rhombohedral Ag2PtCl6 (silver hexachloroplatinate(IV)) in R-3 by r2SCAN+rVV10 => electron DOS mass mde 5.5 mₑ, CB effective density of states at 300 K 3.2e+20 cm⁻³, spacing of the two lowest CBs 0.21 eV, effective mass of a hole (m*h) 4.1 mₑ, m*_DOS,h 11 mₑ, effective density of states at the valence band edge at 300 K 9.5e+20 cm⁻³
monoclinic Rb2Ce2US6 in C2/m by r2SCAN+rVV10 => electron DOS mass mde 7.8 mₑ, CB effective density of states at 300 K 5.5e+20 cm⁻³, CB1–CB2 separation within the CBM spin channel 0.18 eV, m*_DOS,h 25 mₑ, effective density of states at the valence band edge at 300 K 3.1e+21 cm⁻³, valence-band separation Ev1 − Ev2 within the VBM spin channel 0.02 eV
monoclinic PdSe2O5 in C2/c by r2SCAN+rVV10 => electron DOS mass mde 4.7 mₑ, CB effective density of states at 300 K 2.5e+20 cm⁻³, spacing of the two lowest CBs 0.83 eV, effective mass of a hole (m*h) 2.5 mₑ, m*_DOS,h 7.0 mₑ, effective density of states at the valence band edge at 300 K 4.6e+20 cm⁻³
rhombohedral ZnGaAsS in R3m by DFT-r2SCAN => electron DOS mass mde 0.13 mₑ, CB effective density of states at 300 K 1.2e+18 cm⁻³, spacing of the two lowest CBs 0.61 eV, effective mass of a hole (m*h) 0.40 mₑ, m*_DOS,h 1.0 mₑ, effective density of states at the valence band edge at 300 K 2.5e+19 cm⁻³
Ba2PrRuO6 in C2/m by DFT-r2SCAN => electron DOS mass mde 1.6 mₑ, CB effective density of states at 300 K 5e+19 cm⁻³, CB1–CB2 separation within the CBM spin channel 0.43 eV, effective mass of a hole (m*h) 3.8 mₑ, m*_DOS,h 4.8 mₑ, effective density of states at the valence band edge at 300 K 2.7e+20 cm⁻³
double perovskite Ba2YIrO6 by DFT-HSE06 => electron DOS mass mde 1.4 mₑ, CB effective density of states at 300 K 4.1e+19 cm⁻³, effective mass of a hole (m*h) 2.9 mₑ, m*_DOS,h 8.2 mₑ, effective density of states at the valence band edge at 300 K 5.9e+20 cm⁻³
monoclinic MnVF4 in P21/c by r2SCAN+U => electron DOS mass mde 0.57 mₑ, CB effective density of states at 300 K 1.1e+19 cm⁻³, CB1–CB2 separation within the CBM spin channel 1.22 eV, m*_DOS,h 33 mₑ, effective density of states at the valence band edge at 300 K 4.7e+21 cm⁻³, valence-band separation Ev1 − Ev2 within the VBM spin channel 0.04 eV
monoclinic NH4Fe(HCO2)Cl2 in C2/c by r2SCAN+U+rVV10 => electron DOS mass mde 6.5 mₑ, CB effective density of states at 300 K 4.2e+20 cm⁻³, CB1–CB2 separation within the CBM spin channel 0.07 eV, energy separation to the opposite-spin conduction band minimum 0.70 eV, effective mass of a hole (m*h) 31 mₑ, m*_DOS,h 19 mₑ
tetragonal Rb5Nb3OF18 in I4cm by DFT-r2SCAN => electron DOS mass mde 8.2 mₑ, CB effective density of states at 300 K 5.9e+20 cm⁻³, spacing of the two lowest CBs 0.00 eV, m*_DOS,h 21 mₑ, effective density of states at the valence band edge at 300 K 2.5e+21 cm⁻³, energy separation ΔE to the next valence band 0.00 eV
BaVOF4 in Pca21 by r2SCAN+U => electron DOS mass mde 7.9 mₑ, CB effective density of states at 300 K 5.5e+20 cm⁻³, CB1–CB2 separation within the CBM spin channel 0.00 eV, energy separation to the opposite-spin conduction band minimum 0.82 eV, m*_DOS,h 21 mₑ, effective density of states at the valence band edge at 300 K 2.4e+21 cm⁻³
Ag4RhF7 in F-43m by DFT-r2SCAN => electron DOS mass mde 1.4 mₑ, CB effective density of states at 300 K 4e+19 cm⁻³, spacing of the two lowest CBs 1.98 eV, effective mass of a hole (m*h) 17 mₑ, m*_DOS,h 30 mₑ, effective density of states at the valence band edge at 300 K 4.2e+21 cm⁻³
trigonal Rb3DyV2O8 in P-3m1 by DFT-r2SCAN => electron DOS mass mde 2.5 mₑ, CB effective density of states at 300 K 1e+20 cm⁻³, spacing of the two lowest CBs 0.00 eV, effective mass of a hole (m*h) 3.8 mₑ, m*_DOS,h 11 mₑ, effective density of states at the valence band edge at 300 K 9.6e+20 cm⁻³